r2SCAN-D4//ωB97X-D3(BJ) gives the gas-phase dissociative electron attachment e⁻ + TiCl3(dmae) → TiCl2(dmae) + Cl⁻ (dmae: 2-dimethylaminoethoxo) (remark: not checked against measurements) a thermochemical threshold energy at 0 K of 0.34 eV.

ωB97M-V//ωB97X-D3(BJ) predicts that the gas-phase dissociative electron attachment e⁻ + Ni(CO)2(NCMe) → Ni(CO)(NCMe)⁻ (rearranged) + CO (NCMe: acetonitrile) (remark: not checked against measurements; the double hybrid and the other functionals disagree) has a thermochemical threshold energy at 0 K of 0.74 eV.

CCSD(T)//ωB97X-D3(BJ) gives the gas-phase ionizing electron–TiCl₃(NSi₂H₆) collision yielding TiCl₃ + NSi₂H₆⁺ + 2e (fragment ion rearranged) (remark: not checked against measurements; some of this molecule's thresholds have a large triples correction) a thermochemical threshold energy at 0 K of 9.82 eV.

B2GP-PLYP-D3(BJ)//ωB97X-D3(BJ) gives the gas-phase dissociative ionization e⁻ + ScCp2(SH) → ScCp(SH) + Cp⁺ + 2 e⁻ (remark: not checked against measurements) a thermochemical threshold energy at 0 K of 12.84 eV.

PBE0-D3(BJ)//ωB97X-D3(BJ) gives the gas-phase dissociative ionization e⁻ + SeH(NHtBu) → Se(NHtBu) + H⁺ + 2 e⁻ (remark: not checked against measurements) a thermochemical threshold energy at 0 K of 16.26 eV.

ωB97M-V//ωB97X-D3(BJ) predicts that the gas-phase dissociative ionization e⁻ + Hf(MeCp)(NMe2)3 → Hf(MeCp)(NMe2)2 + NMe2⁺ (rearranged) + 2 e⁻ (remark: not checked against measurements) has a thermochemical threshold energy at 0 K of 9.68 eV.

ωB97M-V//ωB97X-D3(BJ) gives the gas-phase dissociative ionization e⁻ + GeH3(hmds) → GeH3⁺ + hmds + 2 e⁻ (hmds: bis(trimethylsilyl)amido) (remark: not checked against measurements) a thermochemical threshold energy at 0 K of 11.67 eV.

PBE0-D3(BJ)//ωB97X-D3(BJ) predicts that the gas-phase dissociative ionization e⁻ + Fe(CO)4(NMe3) → Fe(CO)3(NMe3) + CO⁺ + 2 e⁻ (remark: not checked against measurements; the double hybrid and the other functionals disagree) has a thermochemical threshold energy at 0 K of 15.05 eV.

B2GP-PLYP-D3(BJ)//ωB97X-D3(BJ) gives the gas-phase dissociative ionization e⁻ + CoH(iPr-amd) → CoH⁺ + iPr-amd + 2 e⁻ (iPr-amd: N,N'-diisopropylacetamidinato) (remark: not checked against measurements) a thermochemical threshold energy at 0 K of 11.74 eV.

B2GP-PLYP-D3(BJ)//ωB97X-D3(BJ) gives the gas-phase dissociative electron attachment e⁻ + CoCp(CO)(NCMe) → CoCp(CO)⁻ + MeCN (NCMe: acetonitrile) (remark: not checked against measurements; the double hybrid and the other functionals disagree; a ground state's spin is unsure) a thermochemical threshold energy at 0 K of 0.91 eV.

r2SCAN-D4//ωB97X-D3(BJ) predicts that the gas-phase dissociative ionization e⁻ + Te(NH2)(NEt2) → Te(NEt2) + NH2⁺ + 2 e⁻ (remark: not checked against measurements) has a thermochemical threshold energy at 0 K of 13.05 eV.

B2GP-PLYP-D3(BJ)//ωB97X-D3(BJ) gives the gas-phase dissociative ionization e⁻ + Mg(OH)(hfac) → Mg(OH)⁺ + hfac + 2 e⁻ (hfac: hexafluoroacetylacetonato) (remark: not checked against measurements) a thermochemical threshold energy at 0 K of 12.99 eV.

B2GP-PLYP-D3(BJ)//ωB97X-D3(BJ) gives the gas-phase dissociative ionization e⁻ + MoCl(NMe2) → MoCl + NMe2⁺ (rearranged) + 2 e⁻ (remark: not checked against measurements) a thermochemical threshold energy at 0 K of 8.88 eV.

CCSD(T)//ωB97X-D3(BJ) gives the gas-phase dissociative ionization e⁻ + SbH(NEtMe)2 → SbH(NEtMe)⁺ + NEtMe + 2 e⁻ (remark: not checked against measurements) a thermochemical threshold energy at 0 K of 8.78 eV.

r2SCAN-D4//ωB97X-D3(BJ) predicts that the gas-phase dissociative electron attachment e⁻ + Hf(OMe)4(SMe2) → Hf(OMe)4⁻ + Me2S (remark: not checked against measurements) has a thermochemical threshold energy at 0 K of 1.04 eV.

PBE0-D3(BJ)//ωB97X-D3(BJ) gives the gas-phase dissociative ionization e⁻ + SiCl3(iPr-amd) → SiCl3 + iPr-amd⁺ (rearranged) + 2 e⁻ (iPr-amd: N,N'-diisopropylacetamidinato) (remark: not checked against measurements) a thermochemical threshold energy at 0 K of 9.72 eV.

r2SCAN-D4//ωB97X-D3(BJ) gives the gas-phase dissociative electron attachment e⁻ + NbCl4(NEtMe) → NbCl4⁻ + NEtMe (remark: not checked against measurements) a thermochemical threshold energy at 0 K of 0.04 eV.

CCSD(T)//ωB97X-D3(BJ) predicts that the gas-phase dissociative ionization e⁻ + SbH(tBu)2 → Sb(tBu)2⁺ + H + 2 e⁻ (remark: not checked against measurements) has a thermochemical threshold energy at 0 K of 9.89 eV.

B2GP-PLYP-D3(BJ)//ωB97X-D3(BJ) gives the gas-phase ion-pair formation e⁻ + WO2(NEt2)2 → WO(NEt2)2⁺ + O⁻ + e⁻ (remark: not checked against measurements) a thermochemical threshold energy at 0 K of 12.00 eV.

ωB97M-V//ωB97X-D3(BJ) gives the gas-phase dissociative electron attachment e⁻ + ScEt2(OH) → ScEt(OH) + C2H5⁻ (remark: not checked against measurements) a thermochemical threshold energy at 0 K of 3.08 eV.

PBE0-D3(BJ)//ωB97X-D3(BJ) gives the gas-phase ion-pair formation e⁻ + Sb(NEtMe)2(OH) → Sb(NEtMe)(OH)⁻ + NEtMe⁺ (rearranged) + e⁻ (remark: not checked against measurements) a thermochemical threshold energy at 0 K of 6.53 eV.

r2SCAN-D4//ωB97X-D3(BJ) predicts that the gas-phase ion-pair formation e⁻ + Ti(OMe)3(OSiMe3) → Ti(OMe)3⁺ + OSiMe3⁻ + e⁻ (remark: not checked against measurements) has a thermochemical threshold energy at 0 K of 8.51 eV.

r2SCAN-D4//ωB97X-D3(BJ) gives the gas-phase dissociative ionization e⁻ + Fe(CO)3(PF3) → Fe(CO)3⁺ + PF3 + 2 e⁻ (remark: not checked against measurements; a ground state's spin is unsure) a thermochemical threshold energy at 0 K of 9.37 eV.

r2SCAN-D4//ωB97X-D3(BJ) gives the gas-phase dissociative electron attachment e⁻ + TeCl(NHtBu) → Te(NHtBu)⁻ + Cl (remark: not checked against measurements) a thermochemical threshold energy at 0 K of 1.27 eV.

B2GP-PLYP-D3(BJ)//ωB97X-D3(BJ) predicts that the gas-phase ion-pair formation e⁻ + YCl2(OSiMe3) → YCl2⁺ + OSiMe3⁻ + e⁻ (remark: not checked against measurements) has a thermochemical threshold energy at 0 K of 9.53 eV.

CCSD(T)//ωB97X-D3(BJ) gives the gas-phase dissociative ionization e⁻ + MoCpF2 → MoCpF + F⁺ + 2 e⁻ (remark: not checked against measurements; a ground state's spin is unsure) a thermochemical threshold energy at 0 K of 22.07 eV.

B2GP-PLYP-D3(BJ)//ωB97X-D3(BJ) gives the gas-phase dissociative electron attachment e⁻ + SbCl2(OtBu) → SbCl(OtBu) + Cl⁻ (remark: not checked against measurements) a thermochemical threshold energy at 0 K of -0.04 eV.

ωB97M-V//ωB97X-D3(BJ) predicts that the gas-phase dissociative electron attachment e⁻ + NbF5(SMe2) → NbF5⁻ + Me2S (remark: not checked against measurements) has a thermochemical threshold energy at 0 K of -1.06 eV.

CCSD(T)//ωB97X-D3(BJ) predicts that the gas-phase dissociative electron attachment e⁻ + InMe2(nBu) → InMe(nBu)⁻ + CH3 (remark: not checked against measurements) has a thermochemical threshold energy at 0 K of 1.36 eV.

r2SCAN-D4//ωB97X-D3(BJ) predicts that the gas-phase dissociative ionization e⁻ + Ti(OMe)4(NHMe2) → Ti(OMe)3(NHMe2) + OCH3⁺ (rearranged) + 2 e⁻ (remark: not checked against measurements) has a thermochemical threshold energy at 0 K of 11.47 eV.

CCSD(T)//ωB97X-D3(BJ) predicts that the neutral F loss channel in DEA to gaseous ZrF₄(PH₃) leaving ZrF₃(PH₃)⁻ as a loosely bound complex (remark: not checked against measurements) has a thermochemical threshold energy at 0 K of 5.90 eV.

ωB97M-V//ωB97X-D3(BJ) predicts that the gas-phase dissociative ionization e⁻ + Ru(acac)2(cod) → Ru(acac)(cod) + acac⁺ (rearranged) + 2 e⁻ (acac: acetylacetonato, cod: 1,5-cyclooctadiene) (remark: not checked against measurements) has a thermochemical threshold energy at 0 K of 11.28 eV.